{"formula": "amorphous InGaZnO₄ (a-InGaZnO₄)", "case": "O atom (bonded to 1 In, 1 Ga and 2 Zn at 1.88 to 2.23 Å), defect-free, quenched sample 3", "xc": "DFT (r2SCAN)", "remark": "such values missed their lab check; a learned potential made the glass", "¹⁷O quadrupolar coupling constant C_Q [MHz]": -2.95, "electric-field-gradient (EFG) asymmetry η": 0.80}